| compound | symmetry | system | method | remark | Franck-Condon photoionization energy for electron release from charge -1 [eV] |
|---|---|---|---|---|---|
| monoclinic hafnium oxide | P21/c | complex of indium on the hafnium site and interstitial hydrogen, net magnetization 0 μB (q = 0), 1 μB (q = -1) | HISS | one charge is never the lowest (negative U); such values missed their lab check | 1.34 |